| formula | space group | case | theory | remark | specific surface energy [J/m^2] |
|---|---|---|---|---|---|
| Ga3Te2S | Cm | (010) surface | r2SCAN+rVV10 | - | 0.74 |
| ordered Mg₀.₂₅Zn₀.₇₅O | #8 | (101̄)-oriented surface | r2SCAN meta-GGA | - | 1.22 |
| Cs5RbPtTe2 | Pm | (101) surface | r2SCAN+rVV10 | - | 0.27 |
| BeZnSn₂As₄ | #82 | (101)-oriented surface | r2SCAN meta-GGA | may be polar | 0.84 |
| Rb₄NaTiWO₃F₉ | #6 | (101)-oriented surface | r2SCAN meta-GGA | - | 0.25 |
| TiGe₂O₆ | #15 | (110)-oriented surface | DFT (PBEsol) | - | 0.57 |
| Ru₂AlGe₂ | #139 | (112)-oriented surface | r2SCAN meta-GGA | - | 0.91 |
| Ag₂₄OS₇Br₈ | #2 | (011)-oriented surface | r2SCAN meta-GGA | perhaps lowered by a distortion | 0.23 |
| LaBiAl₂O₆ | #146 | (011̄5)-oriented surface | r2SCAN meta-GGA | - | 1.39 |
| BaTiN₂ | #61 | (102)-oriented surface | r2SCAN meta-GGA | perhaps lowered by a distortion | 1.28 |
| Rb₂AgSbO₄ | #123 | (210)-oriented surface | r2SCAN meta-GGA | - | 0.63 |
| Y₂PdGa | #11 | (012)-oriented surface | r2SCAN meta-GGA | perhaps lowered by a distortion | 1.04 |
| PdSe | #84 | (121)-oriented surface | r2SCAN meta-GGA | - | 0.73 |
| Sr₂MgCdSb₂Te | #160 | (0001)-oriented surface | r2SCAN+rVV10 | - | 0.61 |
| SrY₂Ga₂O₇ | #139 | (101)-oriented surface | r2SCAN+rVV10 | - | 1.41 |
| PdPtS₂ | #84 | (110)-oriented surface | r2SCAN+rVV10 | - | 1.31 |
| R-Nb₂O₅ | - | (311)-oriented surface | r2SCAN+rVV10 | - | 0.79 |
| LiSrAlN₂ | #14 | (100)-oriented surface | r2SCAN meta-GGA | - | 1.12 |
| MgNb₂O₆ | #162 | (101̄2)-oriented surface | r2SCAN meta-GGA | perhaps lowered by a distortion | 0.68 |
| Mg3NiTi4O12 | R-3 | (01-12) surface | r2SCAN meta-GGA | - | 1.12 |
| LaNb2O6 | C2/m | (40-3) surface | r2SCAN meta-GGA | - | 0.79 |
| Ta₂Os₅Ga₂ | #63 | (021)-oriented surface | r2SCAN meta-GGA | perhaps lowered by a distortion | 2.74 |
| AcRh₂Si₂ | #14 | (011)-oriented surface | r2SCAN meta-GGA | - | 1.33 |
| RuTeS | #61 | (101)-oriented surface | r2SCAN meta-GGA | - | 1.03 |
| Ru₂VGa | #225 | (111)-oriented surface | r2SCAN meta-GGA | - | 3.15 |
| TlNi2GeO3(AsO4) | P31c | (10-11) surface | r2SCAN+U+rVV10 | - | 1.03 |
| Pt₄Si | #65 | (010)-oriented surface | r2SCAN meta-GGA | - | 1.67 |
| Cs2KYH6 | Fm-3m | (111) surface | r2SCAN meta-GGA | - | 0.29 |
| Li3Hf9N11 | P2/m | (001) surface | r2SCAN meta-GGA | - | 0.41 |
| MgZnGaS₃Cl | #7 | (010)-oriented surface | r2SCAN meta-GGA | - | 0.49 |
| MgIrB | P6222 | (10-10) surface | r2SCAN meta-GGA | - | 1.61 |
| ScMo₃ | #156 | (011̄3)-oriented surface | r2SCAN meta-GGA | - | 2.40 |